First-principles data

Compound  Symmetry  Method  Result
PdCoNi2B4  Pm  PBEsol  volume 8.4 Å³ per atom
Rb2Ge2Se5  P2_1/c  r²SCAN+rVV10  mean electron mass 0.44 electron masses